Task: estimate the GGA-PBEsol result for the (110) surface of orthorhombic AsHf in Cmcm (d_slab = 10.0 Å).
Answer: density of states within about 0.2 eV of the Fermi energy 0.522 states/eV per atom

Q: What does PBEsol+SOC give for MnFe4 in I4/mmm?
A: The density of states within about 0.2 eV of the Fermi energy is 1.033 states/eV per atom, the maximum spin magnetic moment on a single atom is 2.207 μ_B and the maximum absolute local orbital moment is 0.047 μ_B.